Calculated properties

- Se-doped AlN (P63mc, 1.39% of N sites substituted, 6.7×10²⁰ cm⁻³), q = 0 dopants in a periodic supercell, undoped-host r2SCAN lattice parameters, site symmetry C$_s$, scalar-relativistic: DFT-r2SCAN (remark: not checked against measurements) atom-projected weight of Se at the conduction band edge E$_C$ 0.5 %, CB edge exchange splitting (minority spin minus majority spin) -0.138 eV